DFT results

At the MACE-MPA-0 (machine-learned potential) level, Cu2CdSnSSe3 in Cm shows a lowest optical phonon at the zone centre (negative if imaginary) of 49.77 cm⁻¹.